Calculated properties

capture of a free electron by vapor-phase CrO2Cl(NH2) with dissociation to CrO2Cl⁻ + NH2 / PBE0-D3(BJ)//ωB97X-D3(BJ) (remark: not checked against measurements; the double hybrid and the other functionals disagree) / thermodynamic threshold energy at 0 K -0.72 eV
dissociative electron attachment to gas-phase WOBr2 yielding WBr2⁻ + O / r²SCAN-D4//ωB97X-D3(BJ) (remark: not checked against measurements; a ground state's spin is unsure) / thermodynamic threshold energy at 0 K 5.82 eV
the gas-phase dissociative electron attachment e⁻ + Pt(PF3)4 → Pt(PF3)3 + PF3⁻ / ωB97M-V//ωB97X-D3(BJ) (remark: not checked against measurements) / thermodynamic threshold energy at 0 K 1.62 eV
gas-phase DI process e⁻ + CoF2(OH) → 2e⁻ + CoF2⁺ + OH / PBE0-D3(BJ)//ωB97X-D3(BJ) (remark: not checked against measurements) / thermodynamic threshold energy at 0 K 13.14 eV
gas-phase dissociative electron attachment e⁻ + SnMeF → SnF + CH3⁻ / r²SCAN-D4//ωB97X-D3(BJ) (remark: not checked against measurements) / thermodynamic threshold energy at 0 K 2.36 eV
I-atom loss on electron ionization of gaseous InBr2I (products: InBr2⁺ + I + 2 e⁻) / B2GP-PLYP-D3(BJ)//ωB97X-D3(BJ) (remark: not checked against measurements) / thermodynamic threshold energy at 0 K 10.41 eV
O-atom loss on electron ionization of gaseous IrOCl4 (products: IrCl4⁺ + O + 2 e⁻) / r²SCAN-D4//ωB97X-D3(BJ) (remark: not checked against measurements) / thermodynamic threshold energy at 0 K 12.54 eV
the gas-phase dissociative ionization e⁻ + FeCp(OH) → Fe(OH)⁺ + Cp + 2 e⁻ / ωB97M-V//ωB97X-D3(BJ) (remark: not checked against measurements) / thermodynamic threshold energy at 0 K 11.17 eV
gas-phase dissociative electron attachment e⁻ + Mg(NEtMe)(OH) → Mg(NEtMe)⁻ + OH / B2GP-PLYP-D3(BJ)//ωB97X-D3(BJ) (remark: not checked against measurements) / thermodynamic threshold energy at 0 K 3.64 eV
the gas-phase dissociative ionization e⁻ + PtCp(OH) → Pt(OH)⁺ + Cp + 2 e⁻ / ωB97M-V//ωB97X-D3(BJ) (remark: not checked against measurements) / thermodynamic threshold energy at 0 K 12.35 eV
ionizing collision of an electron with a free AlOCl molecule producing AlO + Cl⁺ + 2e / PBE0-D3(BJ)//ωB97X-D3(BJ) (remark: not checked against measurements) / thermodynamic threshold energy at 0 K 17.24 eV
gas-phase dissociative ionization e⁻ + ZnEt2(SMe2) → ZnEt(SMe2) + C2H5⁺ + 2 e⁻ / PBE0-D3(BJ)//ωB97X-D3(BJ) (remark: not checked against measurements) / thermodynamic threshold energy at 0 K 10.89 eV
gas-phase ion-pair formation e⁻ + HfI(NMe2) → HfI⁺ + NMe2⁻ + e⁻ / PBE0-D3(BJ)//ωB97X-D3(BJ) (remark: not checked against measurements) / thermodynamic threshold energy at 0 K 10.46 eV
ionizing electron–CoCl(OH) collision producing CoCl + OH⁺ + 2e in the gas phase / ωB97M-V//ωB97X-D3(BJ) (remark: not checked against measurements) / thermodynamic threshold energy at 0 K 17.02 eV
gas-phase dissociative ionization e⁻ + HfCp(NMe2) → Hf(NMe2)⁺ + Cp + 2 e⁻ / PBE0-D3(BJ)//ωB97X-D3(BJ) (remark: not checked against measurements) / thermodynamic threshold energy at 0 K 10.06 eV
ionizing electron–MoO(OH)2 collision producing MoO(OH) + OH⁺ + 2e in the gas phase / r²SCAN-D4//ωB97X-D3(BJ) (remark: not checked against measurements; a ground state's spin is unsure) / thermodynamic threshold energy at 0 K 17.34 eV